Compound, Symmetry, System, Functional, Result
KZn4AsO3, "P-6m2, no. 187", -, MACE-MPA-0 (machine-learned potential), elastic constant C44 14.95 GPa
BaIn2SbP, "P63mc, no. 186", -, DFT-PBE, atomic volume 33.1 A^3/atom
FePd6Ag, "P4/mmm, no. 123", -, DFT-PBE, density of states N(E) averaged over approximately E_F ± 0.2 eV 0.975 states/eV per atom; spin polarization around the Fermi energy -35.47 %; largest local spin magnetic moment μ_spin 3.362 Bohr magnetons
Na2InAl, "F-43m, no. 216", -, SevenNet-l3i5 (machine-learned potential), K_0 29 GPa
NaCrP2S7, "C2, no. 5", "+2.4% biaxial strain in the (001) plane, other dimensions held", DFT-PBE, largest local spin magnetic moment μ_spin 2.825 Bohr magnetons; elastic strain energy 5.243 meV atom⁻¹; mean in-plane stress (negative in compression) 1.446 GPa
AgScO2, "R-3m, no. 166", -, DFT (LDA), atomic volume 11.9 A^3/atom
HfZr2TiO8, "Cmm2, no. 35", +1.6% biaxial strain in the (001) plane, PET-MAD-S 1.6+D3(BJ) (machine-learned potential), atomic volume 12.3 A^3/atom
Sb4S3Se3, -, "sheet, +2% biaxial strain in its plane", DFT (r2SCAN), theoretical electronic band gap 1.13 eV